## triclinic C18H20N2O14S2 (space group P-1)
r2SCAN+rVV10 shifted to the HSE06 gap results
principal refractive index at 589 nm (14° from b): 1.62
index of refraction at 589 nm along a principal axis tilted 33° from a: 1.85
RI at 589 nm (31° from the c axis): 1.88

## monoclinic C9H12O3S (space group P21)
r2SCAN+rVV10 shifted to the HSE06 gap results
RI at 589 nm (42° from the c axis): 1.65
n_b(589 nm): 1.75
index of refraction at 589 nm along a principal axis tilted 43° from a: 1.81

## CoTiNbO6 (space group P42nm)
r2SCAN+U shifted to the HSE06 gap results
ordinary-ray index of refraction at a wavelength of 589 nm: 2.54
refractive index n in the crystallographic c direction at λ = 589 nm: 2.72

## monoclinic Na9LuSi4S12 (space group C2)
r2SCAN shifted to the HSE06 gap results
index of refraction for 589 nm light polarized perpendicular to the bc-plane: 2.08
refractive index n in the crystallographic c direction at λ = 589 nm: 2.18
n_b(589 nm): 2.18

## ScInMo2O8 (space group P-3m1)
r2SCAN+U shifted to the HSE06 gap results
ordinary-ray index of refraction at a wavelength of 589 nm: 2.06
refractive index n in the crystallographic c direction at λ = 589 nm: 2.07

## C16H11NOS2 (space group P-1)
r2SCAN+rVV10 shifted to the HSE06 gap results
principal refractive index at 589 nm (38° from b): 1.73
RI at 589 nm (31° from the c axis): 2.02
index of refraction at 589 nm along a principal axis tilted 52° from a: 2.23

## monoclinic Cd3AsIBr2 (space group Pm)
r2SCAN+rVV10 shifted to the HSE06 gap results
index of refraction for 589 nm light polarized perpendicular to the bc-plane: 2.52
n_b(589 nm): 2.54
refractive index n in the crystallographic c direction at λ = 589 nm: 2.59

## tetragonal Na2MnAlS4 (space group I-4)
r2SCAN shifted to the HSE06 gap results
ordinary-ray index of refraction at a wavelength of 589 nm: 2.34
refractive index n in the crystallographic c direction at λ = 589 nm: 2.29

## triclinic Na4ReO5 (space group P-1)
r2SCAN shifted to the HSE06 gap results
RI at 589 nm (36° from the c axis): 1.20
principal refractive index at 589 nm (14° from b): 1.84
index of refraction at 589 nm along a principal axis tilted 26° from a: 1.93

## RaPa(PO4)2 (space group C2/c)
r2SCAN shifted to the HSE06 gap results
refractive index n for 589 nm light polarised nearly normal to the b–c plane: 1.74
RI at 589 nm (6° from the c axis): 1.76
n_b(589 nm): 1.77

## monoclinic Cu2CdGeSeS3 (space group Cm)
r2SCAN shifted to the HSE06 gap results
index of refraction at 589 nm along a principal axis tilted 7° from a: 3.01
n_b(589 nm): 3.02
589 nm index of refraction with vibration direction nearly normal to (001): 3.16

## RaCoO2Cl (space group Cmcm)
r2SCAN+U shifted to the HSE06 gap results
a-axis refractive index at 589 nm: 1.91
n_b(589 nm): 1.69
refractive index n in the crystallographic c direction at λ = 589 nm: 1.99

## triclinic LiMnO(PO4) (space group P-1)
r2SCAN+U shifted to the HSE06 gap results
refractive index n for 589 nm light polarised nearly normal to the b–c plane: 2.07
principal refractive index at 589 nm (14° from b): 2.11
RI at 589 nm (5° from the c axis): 2.38

## monoclinic Sc2TiS4 (space group C2/m)
r2SCAN shifted to the HSE06 gap results
principal refractive index at 589 nm (31° from b): 2.63
index of refraction at 589 nm along a principal axis tilted 31° from a: 3.95
589 nm index of refraction with vibration direction nearly normal to (001): 2.97

## triclinic CoSc6Br10 (space group P-1)
r2SCAN+rVV10 shifted to the HSE06 gap results
index of refraction at 589 nm along a principal axis tilted 3° from a: 2.49
principal refractive index at 589 nm (19° from b): 2.75
RI at 589 nm (31° from the c axis): 2.81

## fergusonite ytterbium orthoniobate
r2SCAN shifted to the HSE06 gap results
n_b(589 nm): 1.99
index of refraction at 589 nm along a principal axis tilted 54° from a: 2.01
RI at 589 nm (12° from the c axis): 2.07

## rhombohedral Ba6SnNb4O18 (space group R-3m)
r2SCAN shifted to the HSE06 gap results
ordinary-ray index of refraction at a wavelength of 589 nm: 2.17
refractive index n in the crystallographic c direction at λ = 589 nm: 2.08

## tetragonal MgBeSi2As4 (space group I-4)
r2SCAN shifted to the HSE06 gap results
ordinary-ray index of refraction at a wavelength of 589 nm: 3.41
refractive index n in the crystallographic c direction at λ = 589 nm: 3.50

## orthorhombic RaPbSe2 (space group Pmm2)
r2SCAN shifted to the HSE06 gap + SOC results
a-axis refractive index at 589 nm: 3.30
n_b(589 nm): 4.46
refractive index n in the crystallographic c direction at λ = 589 nm: 3.00

## tetragonal CsSrNp2O7 (space group P4/mmm)
r2SCAN shifted to the HSE06 gap results
ordinary-ray index of refraction at a wavelength of 589 nm: 2.56
refractive index n in the crystallographic c direction at λ = 589 nm: 2.09

## hexagonal Sr5(PO4)3Br (space group P63/m)
r2SCAN shifted to the HSE06 gap results
ordinary-ray index of refraction at a wavelength of 589 nm: 1.71
refractive index n in the crystallographic c direction at λ = 589 nm: 1.72

## monoclinic K2Ho2PaS6 (space group C2/m)
r2SCAN+rVV10 shifted to the HSE06 gap results
refractive index at 589 nm normal to the ab plane: 2.08
a-axis refractive index at 589 nm: 2.58
n_b(589 nm): 2.57

## Ag2HgSiSe3S (space group Cm)
r2SCAN+rVV10 shifted to the HSE06 gap results
refractive index n for 589 nm light polarised nearly normal to the b–c plane: 2.89
n_b(589 nm): 3.18
RI at 589 nm (9° from the c axis): 3.20

## rhombohedral LiPaSb2S6 (space group R3)
r2SCAN+rVV10 shifted to the HSE06 gap results
ordinary-ray index of refraction at a wavelength of 589 nm: 3.24
refractive index n in the crystallographic c direction at λ = 589 nm: 3.13

## Sr2ScGaSe5 (space group Cmc21)
r2SCAN+rVV10 shifted to the HSE06 gap results
a-axis refractive index at 589 nm: 2.80
n_b(589 nm): 2.68
refractive index n in the crystallographic c direction at λ = 589 nm: 2.76

## monoclinic C10H8CdCl4N2 (space group P21/c)
r2SCAN+rVV10 shifted to the HSE06 gap results
index of refraction at 589 nm along a principal axis tilted 26° from a: 1.62
n_b(589 nm): 1.92
RI at 589 nm (26° from the c axis): 1.97

## RaNiOsO6 (space group P312)
r2SCAN+U shifted to the HSE06 gap results
ordinary-ray index of refraction at a wavelength of 589 nm: 2.73
refractive index n in the crystallographic c direction at λ = 589 nm: 2.70

## La3InSe6 (space group Cmc21)
r2SCAN+rVV10 shifted to the HSE06 gap results
a-axis refractive index at 589 nm: 2.80
n_b(589 nm): 2.75
refractive index n in the crystallographic c direction at λ = 589 nm: 2.86

## orthorhombic RbPbIF2 (space group Cmcm)
r2SCAN shifted to the HSE06 gap + SOC results
a-axis refractive index at 589 nm: 2.01
n_b(589 nm): 1.96
refractive index n in the crystallographic c direction at λ = 589 nm: 2.01

## C36H12F4N4 (space group P-1)
r2SCAN+rVV10 shifted to the HSE06 gap results
RI at 589 nm (19° from the c axis): 0.02
index of refraction at 589 nm along a principal axis tilted 15° from a: 1.42
principal refractive index at 589 nm (19° from b): 2.58

## rhombohedral Ba4Ru3TaO12 (space group R-3m)
r2SCAN shifted to the HSE06 gap results
ordinary-ray index of refraction at a wavelength of 589 nm: 2.48
refractive index n in the crystallographic c direction at λ = 589 nm: 1.78

## orthorhombic Bi2NbO5F (space group Pca21)
r2SCAN shifted to the HSE06 gap results
a-axis refractive index at 589 nm: 2.40
n_b(589 nm): 2.26
refractive index n in the crystallographic c direction at λ = 589 nm: 2.38